Calculated properties

Formula; Space group; Case; Functional; Remark; Result
rhombohedral In2Ga3Al2P7; R3m; germanium on the aluminum site (site 1 of 2), doped with 16.7% germanium; r2SCAN+D3(BJ)-ATM; -; calculated HOMO-LUMO energy gap ΔE_HL 0.000 eV
Sr3V2AsO7; Cm; close pair; PBEsol0; doubtful: it includes the strain energy of another functional's geometry; pair interaction energy (negative = attractive) -3.002 eV